Calculated properties

formula; functional; remark; thermodynamic threshold energy at 0 K [eV]
the gas-phase dissociative electron attachment e⁻ + GaMe2(vinyl) → GaMe2 + C2H3⁻; r2SCAN-D4//ωB97X-D3(BJ); not checked against measurements; 2.89